{"compound": "RhYSbO", "space_group": "P4/nmm, no. 129", "method": "DFT (r2SCAN)", "atomic volume [A^3/atom]": 18}
{"compound": "InPt4", "space_group": "I4/m, no. 87", "method": "DFT (r2SCAN)", "σ_abs/V for a small spherical nanoparticle in water at λ = 400–700 nm [μm²/μm³]": 16, "σ_abs/V for a small spherical nanoparticle in water at λ = 700–1350 nm [μm²/μm³]": 3.7}
{"compound": "NbPu3Rb3S8", "space_group": "R-3m, no. 166", "method": "r2SCAN+rVV10", "Nb–S nearest-neighbor distance [angstrom]": 2.55, "Pu–S nearest-neighbor distance [angstrom]": 2.77, "Rb–S nearest-neighbor distance [angstrom]": 3.28}
{"compound": "NpGd2N4", "space_group": "Pbam, no. 55", "method": "DFT (r2SCAN)", "electron effective mass m_e* along the c direction [m0]": 0.87, "electron effective mass along a [m0]": 0.95, "electron effective mass along b [m0]": 8.9}
{"compound": "Ir8ScLa3", "space_group": "R3m, no. 160", "method": "DFT (r2SCAN)", "computed E_g (with SOC) [eV]": 0.00}
{"compound": "TaRuAu", "space_group": "I4mm", "method": "DFT (r2SCAN)", "ratio of bulk to shear moduli (K/G)": 2.84, "longitudinal sound velocity [km s⁻¹]": 4.51, "shear wave velocity [km s⁻¹]": 2.21, "average speed of sound [km s⁻¹]": 2.48, "Debye temperature [K]": 291, "minimum lattice thermal conductivity [W/(m K)]": 0.77}
{"compound": "Ho2SmLi3S6", "space_group": "C2/m, no. 12", "method": "r2SCAN shifted to the HSE06 gap", "remark": "4f levels left out", "direct absorption edge (α = 1 μm⁻¹) [eV]": 3.80, "computed offset of the absorption onset above the band gap [eV]": 0.99, "direct absorption edge (α = 10 μm⁻¹) [eV]": 3.88, "α at 589 nm (direct transitions only) [per μm]": 0.00, "ideal PCE at 0.5 μm absorber thickness (direct transitions only) [%]": 0.2}
{"compound": "Cr2In2F7", "space_group": "Cmmm, no. 65", "method": "r2SCAN+U", "largest sphere-integrated spin magnetic moment [μ_B]": 3.21}